DFT results

Compound	Symmetry	System	Theory	Remark	Result
Sn₄Se₃Te	-	freestanding sheet, strained +1.5% along both in-plane axes	SCAN+rVV10	-	ionization energy 4.7 eV
HfMnPtRh	#216	-	PBEsol	-	formation energy -0.6 eV/atom
Bi2SbS4	Imma	-2% uniaxial strain along [100]	HSE06	-	density of states within about 0.4 eV of the Fermi level 0.252 states/eV per atom; energy relative to the unstrained cell 1.020 meV/atom; uniaxial stress, positive in tension -0.696 GPa
BiSbO₄	#141	-	DSH	-	computed band gap 4.3 eV
Cs2MgI4	P21/m	-	PET-MAD-S 1.6+D3(BJ) (machine-learned potential)	-	shear modulus (Hill average) 4.95 GPa; Young's modulus (Hill average) 12.65 GPa; Poisson's ratio (Hill average) 0.277; longitudinal speed of sound in a polycrystal 1.997 km/s; transverse speed of sound in a polycrystal 1.109 km/s; elastic Debye temperature 101.9 K
InAlPSb	P2221	-	r2SCAN	-	longitudinal speed of sound in a polycrystal 4.850 km/s; transverse speed of sound in a polycrystal 2.708 km/s; elastic Debye temperature 298.2 K
Fe4Co6NiPd5	P-1	-	PBEsol	-	net magnetic moment 1.4 μB/atom
NiAs-type NbS	P63/mmc	-1.5% uniaxial strain along [11-20]	LDA	-	computed band gap 0.0 eV
GaMnRh₂	#123	-	PBEsol	-	net magnetic moment 1.0 μB/atom
Nb₄Mo₃Ru	#47	ε_biax = -1% in the (001) plane	PET-OMat-S (machine-learned potential)	-	volume 17 Å³/atom
Be₂ZnCd₅S₈	#5	-	MACE-MPA-0 (machine-learned potential)	-	shear modulus (Hill average) 24.42 GPa; Young's modulus (Hill average) 64.37 GPa; Poisson's ratio (Hill average) 0.318; longitudinal speed of sound in a polycrystal 4.611 km/s; transverse speed of sound in a polycrystal 2.382 km/s; elastic Debye temperature 284.4 K
CH₆BF₄N₃	#160	-	HSE06+D3	doubtful	hole mass (harmonic mean over directions) 3.909 m_e